First-principles data

Crystal; System; Theory; Remark; ¹⁷O quadrupolar coupling constant C_Q [MHz]; Asymmetry ηQ of the quadrupole coupling tensor
amorphous InGaZnO4 (cooled at 3 K/ps); O atom (bonded to 3 In and 1 Zn at 1.90 to 2.45 Å), defect-free, quenched sample 7; r²SCAN; "such values missed their lab check; a learned potential made the glass"; 2.85; 0.54